{"formula": "epsilon-CoSi", "xc": "SG4", "calculated electronic gap between occupied and empty levels [eV]": 0.000}
{"formula": "monoclinic Ti₅Nb₅Mo₂ intermetallic", "sg": "C2/m", "xc": "hybrid DFT (HSE06)", "ΔHf [eV per atom]": 0.02}
{"formula": "Sn5BiSe6", "sg": "C2/m", "case": "(010) surface, 12.4 Å film", "xc": "DFT (r2SCAN)", "average nearest-neighbor distance [Å]": 2.799, "height difference between the highest and lowest nuclei in the film [Å]": 10.61, "shortest interatomic distance d_min [Å]": 2.774}
{"formula": "monoclinic barium lanthanum silicide BaLaSi₂", "sg": "P2₁/m", "case": "Lu incorporated on the Ba sublattice, 1/8 substitution", "xc": "DFT-PBEsol", "density of electronic states g(E) within roughly 0.4 eV on either side of the Fermi level [states/eV per atom]": 0.673}
{"formula": "tetragonal CuGaAl intermetallic", "sg": "P4/nmm", "case": "(100)-oriented surface, film 16.3 angstroms in thickness", "xc": "hybrid DFT (HSE06)", "calculated band gap Eg [eV]": 0.00}
{"formula": "orthorhombic indium aluminum antimonide In₃AlSb₄", "sg": "Amm2", "case": "neutral Sb-site vacancy (next to 2 Al and 2 In), pure-element reservoirs, 32-atom supercell", "xc": "DFT (r2SCAN)", "defect formation energy [eV]": 3.05}
{"formula": "hexagonal hafnium iridium germanide HfIrGe", "sg": "P6₃mc", "case": "neutral Ir-site vacancy, pure-element reservoirs, 36-atom supercell", "xc": "hybrid DFT (HSE06)", "remark": "doubtful: it includes the strain energy of another functional's geometry", "defect formation energy [eV]": 2.12}
{"formula": "Zr5AlPb2", "sg": "I4/mcm", "case": "(101) surface, 7.4 Å film", "xc": "DFT (r2SCAN)", "average nearest-neighbor distance [Å]": 2.885, "height difference between the highest and lowest nuclei in the film [Å]": 6.341, "shortest interatomic distance d_min [Å]": 2.781}
{"formula": "LiSbS2", "sg": "R-3", "case": "Zn substituting for Li, 8.33% Zn", "xc": "DFT-PBEsol", "calculated widest DOS gap near the Fermi level EF [eV]": 0.761, "calculated electronic gap between occupied and empty levels [eV]": 0.000}
{"formula": "tetragonal potassium thallium selenide KTlSe₂", "sg": "I4/mcm", "case": "Pb incorporated on the Tl sublattice, 1/8 substitution", "xc": "DFT (r2SCAN)", "length of lattice vector a [Å]": 8.148, "length of lattice vector c [Å]": 7.151, "average bond length at the dopant site (4 nearest neighbors) [Å]": 2.817, "relative change in mean atomic volume [%]": 0.351}
{"formula": "tetragonal lanthanum bismuth oxide La₂BiO₂", "sg": "I4/mmm", "case": "Ru incorporated on the Bi sublattice, 1/5 substitution", "xc": "hybrid DFT (HSE06)", "remark": "doubtful: it includes the strain energy of another functional's geometry", "ΔE_sub [eV]": 3.74}
{"formula": "monoclinic InAl₅SbAs₅", "sg": "Pm", "xc": "PET-MAD-S 1.6 (machine-learned potential)", "volume per atom [Å³ per atom]": 24.8}